Within optPBE-vdW, PtCo3Al (space group Imm2) is found to have a DOS within ~0.2 eV of E_F of 0.894 states/eV per atom, a spin polarisation near the Fermi level of -58.12 % and a maximum local spin moment of 1.680 μB.
Within GW (G0W0 from r2SCAN), CaIn2I4 (space group C2/m, #12) is found to have a calculated minimum vertical band gap of 3.672 eV.